Computed values

Formula	Case	Method	Remark	Result
fluorinated β-Ga$_2$O$_3$ (010) surface with an F coverage of 11.6 nm⁻²	ligand transfer F* + GaCl3 → Cl* + GaFCl2, which hands Cl to a top Ga atom (originally bonded to 3 F and 2 O), 1.37 nm² supercell	ωB97M-V//r2SCAN+rVV10	not checked against measurements; the surface is metastable, as it has a lower form	energy of the most strongly bound state found relative to the separated reactants -2.15 eV
(110) surface of ZnF$_2$ with one extra ZnF$_2$ unit	ligand transfer F* + Sn(acac)2 → acac* + SnF(acac), which hands acac to the added Zn atom (originally bonded to 5 F), 1.65 nm² supercell	r2SCAN+rVV10	not checked against measurements	energy of the most strongly bound state found relative to the separated reactants -3.08 eV; reaction energy from the strongest-bound state located to the separated products 1.92 eV